r2SCAN predicts that Ba3Ga2Al3 (P63/mmc) has a net moment of 0.00 μB/atom.
r2SCAN predicts that Bi1 La1 O3 (R3c, rhombohedral) has a bulk modulus of 45 GPa.
AMSET without the carriers' screening of phonons (r2SCAN's bands fitted to HSE06's, with spin-orbit coupling) predicts that In2 S2 Te1 (I4_1md, tetragonal) has a share of polar phonons in the pure crystal's scattering of holes at 900 K of 94 %, a ratio of the best axis's peak power factor with holes at 900 K by AMSET to the worst axis's at that doping of 1.5, a peak power factor with holes at 900 K by AMSET along the best axis of 1.4 μW/(cm K²), a conductivity with 10¹⁹ holes per cm³ at 900 K by AMSET of 0.00 S/cm and a mobility with 10¹⁹ holes per cm³ at 900 K by AMSET of 0.0 cm²/(V s).
r2SCAN gives calcium zinc phosphate (CaZn2(PO4)2) (P-1, triclinic) an energy of formation of -2.49 eV/atom.
r2SCAN predicts that Sr2Ga3Al (P-6m2) has a bulk modulus of 46 GPa.
HSE06 predicts that scandium chromite (ScCrO3) (R3c, rhombohedral) has a calculated least direct gap of 4.62 eV.
DD-r2SCANH with spin-orbit coupling gives Ce1 Hf3 O8 (P1, triclinic) an excess of the least direct gap over the band gap by DD-r2SCANH of 0.05 eV.
HSE06 gives O6 Si2 Zr1 (C2/c, monoclinic) a calculated least direct gap of 6.88 eV and a calculated band gap with spin-orbit coupling of 6.79 eV.
HSE06 predicts that MnScGaS4 (Imma) has a calculated band gap of 0.66 eV.
HSE06 gives In1 N2 Y1 (Pmma, orthorhombic) a calculated band gap of 1.35 eV.
As measured, YbH2 (Pnma) has a formation enthalpy of -42.1 kcal/mol (298 K). r2SCAN predicts that ytterbium dihydride (YbH2) (Pnma, orthorhombic) has an energy of formation of -0.71 eV/atom.
r2SCAN predicts that Nb7 Rh1 (R-3m, rhombohedral) has a volume of 17.4 Å³/atom.
r2SCAN predicts that InSbO4 (P21/c) has a shear modulus of 91 GPa and a Young's modulus of 235 GPa.
r2SCAN gives CdBeS2 (I-42d) (carriers: holes, per-atom: 0.1) a superconducting temperature with 0.1 holes per atom in r2SCAN of 1.7 K, a superconducting temperature by anisotropic theory with 0.1 holes per atom in r2SCAN of 2.2 K, an electron-phonon coupling λ with 0.1 holes per atom in r2SCAN of 0.46 and a logarithmic mean energy of the phonons that couple with 0.1 holes per atom in r2SCAN of 22.2 meV.
PBEsol predicts that the (3 1 0) Hf4 N5 Zr1 surface (I4/m, tetragonal) has a surface energy of 1.67 J/m2.
In experiments on Mg2SiO4 (forsterite, Pnma), the thermal conductivity is 3.3 W/(m K) (ceramic). Boltzmann equation in r2SCAN gives wadsleyite (magnesium orthosilicate) (Imma, orthorhombic) a share of the lattice thermal conductivity that is tunnelling between modes in r2SCAN at 300 K of 4.23 %, a ratio of the best direction's lattice thermal conductivity to the worst's at 300 K by the Boltzmann equation in r2SCAN of 1.37, a lattice thermal conductivity in its worst direction at 300 K by the Boltzmann equation in r2SCAN of 17.80 W/(m K), a mean width of the phonons, as a share of their frequency, in r2SCAN at 300 K of 0.8 % and a mean lattice thermal conductivity at 300 K by the Boltzmann equation in r2SCAN of 20.28 W/(m K).